According to AK13, Rb2CaMgSb2 (space group P-4m2, No. 115) has a calculated E_gap of 2.77 eV.